Calculated properties

Formula; Space group; Method; Result
B20 nickel monosilicide; -; PBE; electronic DOS in a window of about ±0.2 eV centered on the Fermi energy 0.333 states/eV per atom
monoclinic YInAl4N6; Cm; PBEsol; volume 12 Å3/atom